Calculated properties

- NiRuSi2 [P4/mmm, no. 123]: DFT-PBE elastic constant C13 165.4 GPa, elastic constant C33 328.1 GPa, elastic constant C44 74.86 GPa, Poisson's ratio (Hill average) 0.353, longitudinal speed of sound in a polycrystal 6.447 km/s, transverse speed of sound in a polycrystal 3.071 km/s
- Zn2HgCd5Se8 [P3m1, no. 156], +1% [0001] uniaxial strain: DFT-PBE mean transverse strain -0.301 %
- InMo3Te3 [P6_3/m, no. 176]: DFT (LDA) bulk modulus 46 GPa
- ordered ZrSe1.5S0.5, two-dimensional crystal, both in-plane lattice constants changed by +3%: GFN1-xTB (tight binding) calculated smallest direct gap 0.785 eV
- VNb4TiN6 [Pmm2, no. 25], P = 4 GPa: DFT-PBEsol calculated band gap 0.00 eV
- VN [P6_3/mmc, no. 194], (0001) biaxial strain, ε = +0.5%: PET-OMat-S (machine-learned potential) (remark: without LO-TO splitting) highest zone-center phonon frequency 669 cm-1
- IrNi5Cu2Al8 [Cmmm], +2% biaxial strain in the (001) plane: DFT-r2SCAN density of states within about 0.4 eV of the Fermi level 0.354 states/eV per atom, energy relative to the unstrained cell 9.895 meV/atom, mean in-plane stress, positive in tension 6.199 GPa
- In3GaP2Sb2 [R3m, no. 160]: SevenNet-l3i5 (machine-learned potential) formation energy -0.11 eV/atom